Simulation summary

With DFT-r2SCAN, we obtain for a Ga atom (neighbours O at 1.84, 1.84 and 1.84 Å; H at 1.65 Å; nearest metal Zn at 2.87 Å; 1.65 Å from the defect) at an O vacancy holding one H (charge -1; as H on metal; the missing O was bonded to 1 In, 1 Ga and 1 Zn; nearest metals Ga at 1.8 Å, Zn at 2.1 Å, In at 2.3 Å, Zn at 2.9 Å and Zn at 3.2 Å) in InGaZnO₄ in a low-density amorphous state at 5.24 g/cm³ (remark: not checked against measurements; a learned potential made the glass; it may ionize in a larger cell; metals trap two of the electrons, and in HSE06 such forms are almost never as stable as charge +1; without the cell's charged background, about 0.2 eV higher per unit of positive charge; with the core hole its sign may differ) a Ga 1s BE shift (initial state only) vs. mean Ga BE of the defect-free film of 0.41 eV and a Ga 1s binding energy shift in the initial-state approximation, relative to the same atom without the defect of 0.31 eV.